compound & space group & system & theory & remark & result \\
\hline
low-density non-crystalline InGaZnO$_{4}$ (mass density 5.24 g/cm³) & - & In atom (bonded to 6 O at 2.10 to 2.31 Å), defect-free, quenched sample 3 & r²SCAN with semicore states & such values missed their lab check, which had only other elements; a learned potential made the glass & quadrupole coupling C_Q of ¹¹⁵In -155 MHz \\
AlMe3 adsorbed on bare Ge(100), with buckled dimers (p(2×2)) & - & coverage 0.78 per nm², reacted: split into AlC2H6 (on Ge) and CH3 (on Ge), 1 Al-C bond opened & RPBE-D3//r²SCAN+rVV10 & the same calculation in r2SCAN+rVV10 missed its lab check; counts from the monomer, though the vapour can be largely dimers; other products may be lower & reactive adsorption energy from the gas (negative if exothermic) -1.48 eV \\
F on O's site in amorphous In-Ga-Zn oxide (In:Ga:Zn = 2:2:1) & - & - & DD-PBE0 & a learned potential made the glass; not checked against measurements; some sites trap no further electrons; some of its traps are shallow in r2SCAN, and may ionise in a larger cell & standard deviation over sites of the transition level (+1/-1) 0.25 eV \\
MoBr$_{4}$ + NH$_{3}$ + H$_{2}$ thermal ALD of Mo on an Mo(110) substrate, reactants dosed in the order listed & - & doses: 10 Pa for 2 s then 100 Pa for 10 s then 100 Pa for 10 s, with 5 s purges & a mean-field microkinetic model on RPBE//rev-vdW-DF2 (worse than guessing on published processes) & this model missed its lab check; etching; that may be false, as this functional puts deposition too far uphill; etching may be this functional's error & net Mo growth per cycle (400 °C) -0.92 atoms/nm² \\
low-cristobalite SiO$_{2}$(101) (NH$_{2}$ coverage: 4.9 nm⁻²) & - & band of the rock of CH3 bonded to Si (the highest in wavenumber of 3 such; 3 modes per cell) at the reacting site after the step N-H* + SiMe3(NMe2) → N-SiMe3* + HNMe2, 1.6 nm² cell & rev-vdW-DF2 & such values missed their lab check in r2SCAN+rVV10; one of several forms of this termination; the product may have lower forms & harmonic wavenumber (intensity-weighted mean) 846 cm-1 \\
gaseous Ir(MeCp)(C4H6) & - & name: (butadiene)(methylcyclopentadienyl)iridium & binary-encounter-Bethe (BEB) theory on Hartree-Fock orbitals with an ωB97M-V threshold & not checked against measurements; Hartree-Fock's electronic state may differ from DFT's & peak total electron-impact ionization cross section 29.1 Å²; electron energy at the peak of the ionization cross section 74 eV \\
cubic BAs & F-43m & Sb on B's site & r²SCAN with HSE06 band edges & an unsure finite-size correction; such peaks were too low in GaN & emission peak if radiative (hole capture at charge +1) 0.85 eV \\
polar dissociation of an isolated RuI$_{2}$(CO)$_{2}$ molecule to RuI$_{2}$(CO)⁻ and CO⁺ by electron impact & - & - & CCSD(T)//ωB97X-D3(BJ) & not checked against measurements & thermochemical threshold energy at 0 K 12.40 eV \\
gas-phase reaction Al(vinyl)Cl2 → AlHCl2 + C2H2 & - & - & transition-state theory on ωB97M-V//PBE0-D3(BJ) & not checked against measurements & log10 of the high-pressure rate constant in s⁻¹ (200 °C) -10.2; log10 of the high-pressure rate constant in s⁻¹ (300 °C) -6.1; log10 of the high-pressure rate constant in s⁻¹ (400 °C) -3.2 \\
α-GeTe & - & interstitial Mg (Mg$_{i}$) & hybrid DFT (HSE06) & a lower state may be missing; spin-orbit coupling matters here, and is left out; this method missed its lab check & transition level above valence band (+2/0) 0.65 eV; transition level below conduction band (+2/0) 0.08 eV \\
CuAl$_{2}$ & I4/mcm, tetragonal & one B atom captured by the Cu monovacancy, B next to 2 Cu and 8 Al, including the vacancy's formation, B taken from α-rhombohedral B, removed Cu referred to the pure element & r²SCAN+rVV10 on rescaled r²SCAN geometries & not checked against measurements & solution energy (without zero-point energy) 1.58 eV \\
gas-phase reaction Mo(OMe)4 → MoH(OMe)3 + HCHO & - & - & transition-state theory on PBE0-D3(BJ) & not checked against measurements; the saddle lies below the separated products; a ground state's spin is unsure; the products need a change of spin & log10 of the high-pressure rate constant in s⁻¹ (200 °C) 3.0; log10 of the high-pressure rate constant in s⁻¹ (300 °C) 4.8; log10 of the high-pressure rate constant in s⁻¹ (400 °C) 6.1 \\
monoclinic HfO2 & P21/c & interstitial H next to interstitial N, charge +1, spin 1/2, about C1 symmetry & hybrid DFT (HSE06) & this charge is never the stable one & net spin on all the H atoms 0.04 electrons; net spin on all the Hf atoms 0.00 electrons; net spin on all the N atoms 0.63 electrons; net spin on all the O atoms 0.33 electrons \\
gas-phase reaction Rh(allyl)(CO)2 → Rh(allyl)(CO) + CO & - & - & r²SCAN-D4//PBE0-D3(BJ) & not checked against measurements & bond dissociation enthalpy at 298 K 212.9 kJ/mol \\
bare Ir(111) slab & - & Cl atom (in Cl3Hf; bonded to Hf, and to Ir of the surface) of the adsorbed product of the step HfCl4 → HfCl3* + Cl*, coverage 0.98 per nm² & r²SCAN+rVV10 & the product may have lower forms & bond length Cl-Hf 2.41 Å; bond length Cl-Ir (to the surface) 2.53 Å; height above the adsorbate-free surface's top heavy atom 2.6 Å \\
gas-phase reaction CuCp(C2Me2) → CuCp + butyne & - & C2Me2: 2-butyne, butyne: 2-butyne & CCSD(T)//PBE0-D3(BJ) & - & bond dissociation enthalpy at 298 K 183.6 kJ/mol \\